{"formula": "ordered Sn0.2Ge0.8Se0.2Te0.8", "sg": "R3m", "case": "uniaxial strain ε = +1.5% along [0001]", "xc": "PBEsol", "unit-cell parameter a [Å]": 4.156, "cell parameter along the c axis [Å]": 53.17, "ρ_calc [g/cc]": 6.255, "⟨dNN⟩ [Å]": 2.831, "shortest center-to-vertex distance in the Te coordination polyhedron [Å]": 2.829, "distance from tellurium to the furthest atom in its first coordination sphere [Å]": 3.142}
{"formula": "rhombohedral WS2", "case": "ε_biax = -1.5% in the (0001) plane", "xc": "PBE+D3(BJ)", "energy relative to the unstrained structure [meV atom⁻¹]": 7.807, "⟨σ∥⟩ (tension positive) [GPa]": -4.795}
{"formula": "ordered WS0.5Se1.5", "sg": "P3m1", "case": "uniaxial strain ε = -0.5% along [1-100]", "xc": "SevenNet-l3i5+D3(BJ) (machine-learned potential)", "energy relative to the unstrained structure [meV atom⁻¹]": 0.205, "uniaxial stress (tension positive) [GPa]": -0.669}
{"formula": "GeSi3", "sg": "Fmm2", "case": "-1.5% uniaxial strain along [001], other dimensions held", "xc": "Tersoff (force field)", "lowest optical phonon frequency at Γ (imaginary shown as negative) [cm-1]": 205.9}
{"formula": "AuSn8Sb", "sg": "C222", "case": "at p = 8 GPa", "xc": "PBE", "electronic density of states near the Fermi level (within about 0.2 eV) [states/eV per atom]": 0.502}
{"formula": "WTeO6", "sg": "P4/mmm", "case": "at p = 15 GPa", "xc": "r2SCAN", "unit-cell parameter a [Å]": 3.708, "cell parameter along the c axis [Å]": 7.399, "ρ_calc [g/cc]": 6.652, "⟨dNN⟩ [Å]": 1.850, "shortest center-to-vertex distance in the O coordination polyhedron [Å]": 1.843, "distance from oxygen to the furthest atom in its first coordination sphere [Å]": 1.857}
{"formula": "ordered Ba0.5Ca0.5ZrO3", "sg": "P4/mmm", "xc": "PBE", "remark": "doubtful: it includes the strain energy of another functional's geometry", "formation enthalpy [eV atom⁻¹]": -3.18}
{"formula": "ordered Sn1.5Si1.5N4", "sg": "Pm", "xc": "PET-OMat-S (machine-learned potential)", "lowest optical phonon frequency at Γ (imaginary shown as negative) [cm-1]": 78.93}